Simulation summary

Q: What does CCSD(T) with measured sublimation enthalpies give for the reaction Mo((CH3)3CN)2Cl2(g) + CH3CH2OH(g) → Mo(s) + 2 CH3C(CH3)NH(g) + CH3CHO(g) + C2H4(g) + 2 HCl(g)?
A: The reaction enthalpy at 298 K is 3.03 eV.

Task: estimate the CCSD(T) with measured sublimation enthalpies result for the reaction Ru(EtCp)2(g) + 19 H2(g) → Ru(s) + 14 CH4(g).
Answer: reaction enthalpy at 298 K -12.03 eV